Calculations on the point defect Crᵢ in monoclinic As₂Se₃ (P2₁/c) with r²SCAN+rVV10 (remark: this charge state isn't settled) yield a chromium Bader net charge at a total defect charge of +1 of 1.00 e.